First-principles data

ScGe2BiTe5 (P3m1); r2SCAN+rVV10; electron effective mass: 0.27 m_e
NaRa2ReO6 (No. 225); MS-PBEl; electron effective mass: 1.02 m_e
Cu2TiSe2Te (No. 44); LDA; electron effective mass: 1.07 m_e
C4H10N4Se2 (P21/c); r2SCAN+D3(BJ)-ATM; electron effective mass: 1.13 m_e
AlGaS2Se (Cmc21), +1.6% biaxial strain in the (010) plane; vdW-DF-cx; electron effective mass: 0.43 m_e
MgZn3O4 (Cm); r²SCAN; electron effective mass: 0.25 m_e
ScCuP2Se6 (No. 163); rev-vdW-DF2; electron effective mass: 1.56 m_e
Sr2Sc2O5 (No. 123), -3% uniaxial strain along [100]; mBJ; electron effective mass: 0.86 m_e
lanthanum lutetium oxide (No. 156), +1.5% uniaxial strain along [11-20], other dimensions held; AM05; electron effective mass: 1.08 m_e
C6H10O6 (C2); rVV10 (remark: doubtful); electron effective mass: 8.76 m_e
MgPb4Zn2Te7 (No. 44); GGA-PBEsol (remark: doubtful: the gap is so narrow that the bands may be inverted); electron effective mass: 1.04 m_e
AlPGeS (No. 156); HLE16; electron effective mass: 0.50 m_e
Sr4GeSeCl2 (P2/m); r²SCAN (remark: doubtful: the gap is so narrow that the bands may be inverted); electron effective mass: 0.25 m_e
cesium tetrachloromanganate(II) (No. 139); r2SCAN+rVV10 (remark: not the ground state); electron effective mass: 1.26 m_e
Sb2SeS2, 2D form, -1.5% biaxial strain in its plane; r²SCAN; electron effective mass: 0.22 m_e
Al2ZrO5 (Cmcm); r²SCAN; electron effective mass: 1.45 m_e
KBeP (No. 194); LDA; electron effective mass: 0.40 m_e
Ge2HCl5 (No. 14); rVV10; electron effective mass: 1.22 m_e
HfZrPtSe6 (No. 8); r²SCAN (remark: doubtful); electron effective mass: 1.17 m_e
Bi2CN2O2 (No. 164); WC (remark: doubtful); electron effective mass: 0.68 m_e
ordered Ba0.5Sr0.5TlI3 (No. 146); PBEsol+D3 (remark: doubtful: it relaxed to a cell whose proportions differ from the given one's by over 8%); electron effective mass: 0.93 m_e
ordered Ba0.25Sr0.5Ca0.25Te (No. 10); r²SCAN (remark: doubtful); electron effective mass: 0.37 m_e
SnH7N3O3 (P21/c); TM; electron effective mass: 4.32 m_e
OsC4O4 (Ibam); rev-vdW-DF2 (remark: doubtful); electron effective mass: 1.50 m_e
Al2Se3 (Pna21), at 1.5 GPa; GGA-PBEsol (remark: doubtful); electron effective mass: 0.40 m_e
CrPtF6 (No. 2), on the lattice of CuPtF6; HISS (remark: doubtful); electron effective mass: 1.61 m_e
MgZn5S4Se2 (P3m1); AK13; electron effective mass: 0.30 m_e
SrSiNbVO8 (P3); HSE; electron effective mass: 3.95 m_e
C6H14N2 (No. 14), +0.75% biaxial strain in the (001) plane; r2SCAN+D3(BJ)-ATM; electron effective mass: 1.27 m_e
Ba2SrBr6 (P-62m); r²SCAN; electron effective mass: 0.54 m_e
MnGeCl4 (C2/m); r2SCAN+rVV10 (remark: doubtful); electron effective mass: 1.87 m_e
Ga2Se2Te (No. 109), -1.5% biaxial strain in the (001) plane; r²SCAN (remark: doubtful); electron effective mass: 0.38 m_e